Computed values

| compound | symmetry | functional | remark | ΔH$_{mix}$ relative to ZrCoNiZn (F$\bar{4}$3m) and HfCoNiZn (F$\bar{4}$3m) [meV atom⁻¹] |
|---|---|---|---|---|
| Zn$_4$Ni$_4$Co$_4$Zr$_3$Hf | P$\bar{4}$3m, #215 | LDA | doubtful: it includes the strain energy of another functional's geometry | 0.242 |
| Zn$_4$Ni$_4$Co$_4$ZrHf$_3$ | P$\bar{4}$3m, #215 | MS-B86bl | doubtful: it includes the strain energy of another functional's geometry | 0.547 |